DFT results

aluminium monoxycarbide (Al₂CO) (space group #122), (110) surface, 9.4 Å thick film by GAM → surface energy σ 1.56 J m-2
Mo4 Ta1 W5 (space group #123) by BEEF-vdW (remark: doubtful) → average DOS within approximately ±0.2 eV of the Fermi level 0.560 states/eV per atom
Rh2 Sn4 Zn1 (101̄1) surface (space group #166), 11.1 Å thick film by HSE12s (remark: doubtful) → average DOS within approximately ±0.2 eV of the Fermi level 0.426 states/eV per atom
Ce1 Ir1 O6 Sr2 (space group #14), neutral vacant cerium site, 40-atom supercell, referenced to the pure elements by r2SCAN meta-GGA (remark: doubtful: it includes the strain energy of another functional's geometry) → E_f 8.64 eV
B4 Hf3 N4 Sn5 (space group #8) by MS0 → average DOS within approximately ±0.4 eV of the Fermi level 0.290 states/eV per atom
PtNi2Cu3 (space group Cm), (010) surface, 3.9 Å film by HSE06 hybrid DFT → theoretical E_g 0.00 eV
body-centered cubic gold, substitutional iron impurity, substituted fraction x = 1/32 by r2SCAN+rVV10 (remark: doubtful: the run may have ended in a false, metastable or unconverged electronic or spin state) → average DOS within approximately ±0.4 eV of the Fermi level 0.313 states/eV per atom, spin polarization near E_F -15.22 %, total spin magnetic moment of the cell 3.099 μB, largest atomic spin magnetic moment 3.343 μB
Au2 Ba1 Bi1 Sb1 (space group #129) by r2SCAN+rVV10 → theoretical E_g 0.00 eV
Cs1 H2 O2 P1 (space group #62), antimony incorporated on the phosphorus sublattice, substituted fraction x = 1/8 by SG4 → theoretical largest E_g near the Fermi energy 4.199 eV, theoretical E_LUMO − E_HOMO 4.199 eV
Ga2 Mg6 Pt1 (space group #189), copper incorporated on the platinum sublattice, 16.7% Cu doping by DFT (PBEsol) → average DOS within approximately ±0.4 eV of the Fermi level 0.352 states/eV per atom
Ba1 O8 Ta5 (space group #83) by HISS → average DOS within approximately ±0.4 eV of the Fermi level 0.117 states/eV per atom
Ga1 In2 Sb3 (space group #12), cadmium incorporated on the gallium sublattice, substituted fraction x = 1/4 by DFT-LDA (remark: doubtful: it includes the strain energy of another functional's geometry) → substitutional energy -0.02 eV
Ba2 Fe3 O8 Y1 (space group #123), bromine incorporated on the oxygen sublattice (site 1 of 3), 6.25% Br doping by r2SCAN meta-GGA (remark: not the ground state) → average DOS within approximately ±0.4 eV of the Fermi level 0.094 states/eV per atom, spin polarization near E_F -25.05 %, total spin magnetic moment of the cell 28.56 μB, largest atomic spin magnetic moment 3.818 μB
RbTlIn2I2Cl2 (space group P2/m) by DFT (PBEsol) → bulk modulus 17 GPa
Mg2CuAl (space group P63/mmc) by PET-OMat-S (machine-learned potential) → bulk modulus 66 GPa
N2 Sb1 U2 (112̄0) surface (space group #164), 3.8 Å thick film by DFT-LDA → theoretical E_g 0.00 eV